Calculated properties

| crystal | space group | case | method | remark | result |
|---|---|---|---|---|---|
| TlRb₂Br₃ | Immm | - | r2SCAN meta-GGA | doubtful | conduction-band effective mass 0.66 mₑ |
| LuYbO₂Cl₂ | P2/m | - | B3LYP | doubtful: it includes the strain energy of another functional's geometry | alloy formation enthalpy from the R3̄m parent compounds YbOCl and LuOCl -0.089 meV/atom |
| Co₅Cr | Amm2 | - | MACE-MPA-0 (machine-learned potential) | - | volume 11 Å^3/atom |
| AuLaO(101) surface | P4/nmm | 10.6 Å thick | MS-PBEl | doubtful: it includes the strain energy of another functional's geometry | surface energy γ 0.5 J m-2 |
| Zn₃Pt | Pm3̄m | V_Zn (q = 0), supercell of 32 atoms | r2SCAN+D3(BJ) | - | electronic DOS in a window of about ±0.4 eV centered on the Fermi energy 0.292 states/eV per atom |
| Mg2Ga | P31m | neutral Mg-on-Ga antisite (site 2 of 2), 54-atom cell, Ga-rich | rVV10 | doubtful: it includes the strain energy of another functional's geometry | E_form 0.9 eV |
| NbW4AlN6 | P3m1 | Mo substituting for W (site 4 of 4), 25% Mo | PBEsol+DMFT | - | largest lasting magnetic moment of any d shell in the paramagnetic regime 0.174 μ_B; instantaneous d-shell moment (maximum over sites) 1.749 μ_B |
| FeMn₂V₃ | P4/mmm | Cr_Mn, substituted fraction x = 1/8 | optPBE-vdW | doubtful | M_tot per cell 2.308 μ_B |